| Crystal | Space group | Case | Functional | Remark | ¹⁷O A-tensor eigenvalue of smallest magnitude [MHz] | Principal component of A(¹⁷O) with the second-largest magnitude [MHz] | ¹⁷O principal hyperfine coupling constant (largest in magnitude) [MHz] | A$_{iso}$^core(¹⁷O) [MHz] |
|---|---|---|---|---|---|---|---|---|
| c-indium oxide | - | O$_\text{i}$–Ga$_\text{In}$ center, charge +1, spin 1/2, on the In site with 6 O at a mean 2.19 Å, about C1 symmetry, nucleus: O with 1 O at 1.32 Å and 2 In at 2.23 Å, 1.32 Å from the atom with the most spin | HSE06 | - | 29.8 | 33.8 | -165 | 52.9 |
| MgO (magnesium oxide) | Fm$\bar{3}$m, #225 | Cu$_\text{Mg}$ defect, charge +1, spin 1, about Oh symmetry, nucleus: O with 1 Cu at 2.03 Å and 5 Mg at 2.11 to 2.21 Å, 2.03 Å from the atom with the most spin, mean of 6 alike | HSE06 | - | -7.63 | -7.63 | -48.5 | 10.7 |
| InGaZnO$_4$ (IGZO) | P2/m, #10 | Va$_\text{In}$–N$_\text{O}$ center, Ga and Zn ordered in rows, charge +1, spin 1/2, on the In site with 6 O at a mean 2.19 Å and the O site with 1 Ga and 3 In at a mean 2.15 Å, about C1 symmetry, nucleus: O with 1 N at 1.38 Å, 1 Ga at 2.11 Å and 2 In at 2.42 to 2.44 Å, 1.38 Å from the atom with the most spin | HSE06 | - | 6.62 | 8.79 | -50.9 | 13.9 |
| β-gallium oxide | - | Mg$_\text{Ga}$–Al$_\text{Ga}$ center, charge 0, spin 1/2, on the Ga site with 6 O at a mean 2.00 Å and the Ga site with 6 O at a mean 2.00 Å, about C1 symmetry, nucleus: O with 1 Ga at 1.93 Å, 1 Al at 2.00 Å and 1 Mg at 2.17 Å, with the most spin | HSE06 | - | 73.7 | 76.0 | -307 | 108 |
| HfO2 | Pca21 | N on O's site next to Zr on Hf's site, charge 0, spin 1/2, on the O site with 3 Hf at a mean 2.10 Å, about C1 symmetry, nucleus: O with 4 Hf at 2.13 to 2.24 Å, 2.78 Å from the atom with the most spin | HSE06 | the electron may be partly the host's own | -6.42 | -6.49 | -18.9 | 3.10 |
| rutile germanium dioxide | P4$_2$/mnm, #136 | Co$_\text{Ge}$ defect, charge 0, spin 1/2, about D2h symmetry, nucleus: O with 1 Co at 1.87 Å and 2 Ge at 1.89 Å, 1.87 Å from the atom with the most spin, mean of 2 alike | HSE06 | - | 3.58 | 14.0 | -23.3 | 3.41 |
| theta-alumina | - | Si$_\text{Al}$–Mg$_\text{Al}$ center, charge +1, spin 1/2, on the Al site with 4 O at a mean 1.77 Å and the Al site with 6 O at a mean 1.93 Å, about C1 symmetry, nucleus: O with 3 Al at 1.76 to 1.89 Å, 2.96 Å from the atom with the most spin | HSE06 | HSE06, which gave the structure, may spread the hole too far | 0.70 | 0.78 | -17.6 | 4.87 |
| anatase titanium dioxide | - | N$_\text{O}$–Mg$_\text{Ti}$ center, charge 0, spin 1/2, about Cs symmetry, nucleus: O with 3 Ti at 1.91 to 1.99 Å, 2.69 Å from the atom with the most spin, mean of 2 alike | HSE06 | - | -1.77 | -2.33 | -10.4 | 2.09 |